r2SCAN gives an O atom (bonded to 1 In and 2 Ga at 1.85 to 2.14 Å) in amorphous In-Ga-Zn oxide (In:Ga:Zn = 4:2:3) (defect-free, quenched sample 6) (remark: such values missed their lab check; a learned potential made the glass) a ¹⁷O quadrupole coupling C_Q (eQV_zz/h) of 4.84 MHz and an asymmetry parameter η of the electric field gradient tensor of 0.58.
LAK on r²SCAN geometries predicts that an O atom (bonded to 1 In, 1 Ga and 2 Zn; 2.65 Å from the defect) at interstitial H (charge -1; as H on metal; nearest metals Ga at 1.6 Å, Zn at 2.0 Å, Ga at 2.6 Å, Ga at 2.9 Å and Ga at 3.0 Å) in amorphous InGaZnO_x (In/Ga/Zn molar ratio 1/3/2) (remark: such values missed their lab check; a learned potential made the glass; usually not the lowest form at this charge) has a ¹⁷O quadrupole coupling C_Q (eQV_zz/h) of -3.04 MHz.